DFT results

Ba2GeS4(101) surface (space group No. 62), terminated by 2 S, with Ba, S and Ge beneath, from the bulk band edges; HSE; electron affinity (EA) 2.11 eV